First-principles data

crystal, case, theory, remark, result
"O-precovered Ru(0001) (0.25 ML, hcp sites, 2×2)", "C atom (bonded to H and 2 C; one of 5 alike) of intact adsorbed PhSH, surface coverage 0.99 nm⁻²", r²SCAN ΔSCF on r²SCAN+rVV10 geometries, "not checked against measurements; at best metastable, as a reacted form is lower", "core-level C 1s binding-energy shift (relative to C bonded to H and 2 C in gaseous PhSH, a mean over 5 such atoms, after adding the adsorbate-free surface's work function) -0.68 eV; initial-state part of the C 1s shift (relative to C bonded to H and 2 C in gaseous PhSH, a mean over 5 such atoms, after adding the adsorbate-free surface's work function) 1.03 eV; final-state (screening) part of the C 1s shift (relative to C bonded to H and 2 C in gaseous PhSH, a mean over 5 such atoms, after adding the adsorbate-free surface's work function) -1.71 eV"
hydroxylated monoclinic ZrO2 (001) facet with 7.5 μ-OH groups per nm², "C atom (in C4H10Al; bonded to 3 H and C; one of 2 alike) of the adsorbed product of the step O-H* + AlEt3 → O-AlEt2* + C2H6, surface coverage 0.93 nm⁻²", PBEsol ΔSCF on r²SCAN+rVV10 geometries, not checked against measurements; the product may have lower forms, C 1s CLS (zero at C attached to 3 H and C in gas-phase AlEt3) -1.20 eV
"SiO2 (amorphous, dried, strained and exposed Si, free OH: 1.4/nm²)", "C atom (bonded to 3 H and Hf, and to Si of the surface) of intact adsorbed HfCp2Me2, surface coverage 0.69 nm⁻²", PBEsol ΔSCF on r²SCAN+rVV10 geometries, "not checked against measurements; one small patch, and a learned potential made the glass; the surface is metastable, as it has a lower form; partly dissociated, with a bond stretched by over 18%; at best metastable, as a reacted form is lower", core-level C 1s binding-energy shift (relative to C bonded to 3 H and Hf in gaseous HfCp2Me2) 2.48 eV
"Si0.5Ge0.5(100) with Si–OH and Ge–H on every dimer, alternating sides along the dimer row", "C atom (in C3H9Si; bonded to 3 H and Si; one of 3 alike) of reacted SiHMe3 (split into C3H10OSi (with OH from the slab, with no bond to the surface) and H (on Si)), surface coverage 0.82 nm⁻²", HSE06 ΔSCF on r²SCAN+rVV10 geometries, not checked against measurements; one random arrangement of the alloy; other products may be lower, core-level C 1s binding-energy shift (relative to C bonded to 3 H and Si in gaseous SiHMe3) -1.20 eV